Calculated properties

Task: estimate the r2SCAN result for Y2In5Sn (Pbam, no. 55).
Answer: electrons per atom (filled shells, Y 4d) 2.3, band centre from the Fermi level (filled shells, Y 4d) -2.39 eV, electrons per atom (filled shells, In 5s) 1.1, band centre from the Fermi level (filled shells, In 5s) -5.50 eV, electrons per atom (filled shells, In 5p) 1.9 and band centre from the Fermi level (filled shells, In 5p) -3.28 eV